Calculations on MgLi2TiS4 (I-42m) with GGA-PBEsol yield a volume of 20.9 Å³/atom.

With rVV10, we obtain for C₁₆H₂₈N₂S₂Zn (C2) a lowest optical phonon frequency at Γ (imaginary shown as negative) of 14.67 1/cm.

Calculations on CdHg₂Se₃ (F222) with optPBE-vdW yield a calculated band gap Eg of 0.00 eV.

Calculations on ScAgV₂O₇ (C2) (-2.4% strain applied along the [100] axis) with MS1 yield a calculated band gap Eg of 2.14 eV.

With OFR2, we obtain for Co₂HfZr₂S₈ (C2/m) (fixed Mn₂HfZr₂S₈ cell) a N(E) within ~0.4 eV of EF of 0.451 states/eV per atom, a DOS spin polarization near EF of -4.50 % and a highest spin magnetic moment among all atomic sites of 1.024 μ_B.

Calculations on LaMn₂Si₂N (Cmmm) with GGA-PBEsol yield a volume of 13.9 Å³/atom.

Calculations on RuNiCoGa (F4̄3m) with RPA@PBEsol (remark: doubtful: it includes the strain energy of another functional's geometry) yield a heat of formation of -0.07 eV/atom.

With MACE-MPA-0 (machine-learned potential), we obtain for Mo₅Co (C2/m) a heat of formation of 0.28 eV/atom.

Calculations on Rh3Ni5 (I-4m2) with MACE-MPA-0 (machine-learned potential) (remark: without LO-TO splitting) yield a highest Γ-point phonon frequency of 223 1/cm.

With WC, we obtain for rock-salt InN a N(E) within ~0.2 eV of EF of 0.027 states/eV per atom.

With r²SCAN, we obtain for BaPb₂Te₃ (P3̄m1) (+1% (0001) biaxial strain) a lowest photon energy hν with α ≥ 10 μm⁻¹ of 2.118 eV, a reflectivity at 589 nm of 44.24 %, an index of refraction at 589 nm of 4.935, an extinction coefficient at 589 nm of 0.427, an index of refraction at 193 nm of 1.074 and an extinction coefficient at 193 nm of 1.105.

Calculations on BaSrLi₂P₂ (P3̄m1) with HSE (remark: doubtful: it includes the strain energy of another functional's geometry) yield a heat of formation of -1.06 eV/atom.

Calculations on Ti₃Cu₄ (I4/mmm) with GGA-PBEsol yield a net magnetization of 0.05 μB per atom.

With MACE-MPA-0 (machine-learned potential), we obtain for GaAl4Sb2As3 (I-4m2) a heat of formation of -0.33 eV/atom.

With GAM, we obtain for CuInSe₂ (C2/m) a N(E) within ~0.4 eV of EF of 0.315 states/eV per atom.

Calculations on In₆TeSe₂S₃ (P3m1) with HSE06+D3 yield a calculated direct gap Eg,dir of 0.753 eV.

Calculations on CoPtNi₆Si₈ (Pm) (under biaxial strain of -3% in the (001) plane, other dimensions fixed) with r²SCAN+rVV10 yield a N(E) within ~0.4 eV of EF of 0.248 states/eV per atom.

With GGA-PBEsol, we obtain for C (C2/m) a calculated band gap Eg of 3.54 eV. Experiment gives C (phase not stated) a band gap of 5.33 eV (insulating carbon (diamond)).

Calculations on wurtzite BeTe (P63mc) with WC yield a modulus of rigidity (Hill average) of 40.19 GPa, an E_VRH of 98.65 GPa, a single-crystal elastic constant C11 of 118.7 GPa, a single-crystal elastic constant C12 of 36.00 GPa and a single-crystal elastic constant C13 of 23.82 GPa.

Calculations on FeBi₂O₆ (Pnnm) (under 10 GPa pressure) with PBEsol+DMFT yield a maximum long-time d-shell magnetic moment in the paramagnetic phase of 2.268 μ_B and a largest instantaneous d-electron local moment of 2.651 μ_B.

Calculations on Au₈Ag (I4/mmm) (+0.5% strain applied along the [110] axis) with GGA-PBEsol (remark: doubtful: the k-mesh, or the interpolation on it, may be too coarse) yield a total energy per atom referenced to zero strain of 0.220 meV atom⁻¹ and a σ (uniaxial, tension positive) of 0.791 GPa.

Calculations on TaFe₂P₂ (P3̄m1) with SevenNet-l3i5 (machine-learned potential) yield a single-crystal elastic constant C44 of 93.89 GPa, a Poisson's ratio (Hill) of 0.345, a longitudinal wave speed cL in a polycrystal of 5.970 km/s, a polycrystalline transverse sound velocity of 2.904 km/s and a θD from the mean sound velocity of 409.1 K.

Calculations on Cd₂TaN₃ (C2/m) (+2.4% strain applied along the [100] axis) with mBJ yield a calculated band gap Eg of 2.08 eV.

Calculations on AsAl4B3N8 (P3m1) with r²SCAN+D3(BJ) yield a CBM effective mass of 0.74 m_0.